First-principles data

CdO6PV (P1, #1)
functional: r2SCAN
net magnetization: 0.0 Bohr magnetons per atom

K2O (P-62m)
functional: HSE06+D3
net magnetization: 0.0 Bohr magnetons per atom

CuAl2-type NiZr2
functional: r2SCAN
net magnetization: 0.0 Bohr magnetons per atom

InBF4 (indium(I) tetrafluoroborate) (F-43m, #216)
functional: r²SCAN+rVV10
net magnetization: 0.0 Bohr magnetons per atom

Rb2BiReO6 (R3m)
functional: r2SCAN
net magnetization: 0.0 Bohr magnetons per atom

Cl8GaP (P-4m2, #115)
functional: r²SCAN+D4
net magnetization: 0.0 Bohr magnetons per atom

Y2PSe (R-3m)
functional: r2SCAN
net magnetization: 0.0 Bohr magnetons per atom

RbSbSe2 (C2/c, #15)
functional: r²SCAN+rVV10
net magnetization: 0.0 Bohr magnetons per atom